Calculated properties

[rev-vdW-DF2] H2 adsorbed on Ir(111) precovered with 2.5 Me-amd per nm², 1.61 nm² cell, Me-amd: N,N'-dimethylacetamidinate: H–H bond length in the adsorbate = 0.76 angstrom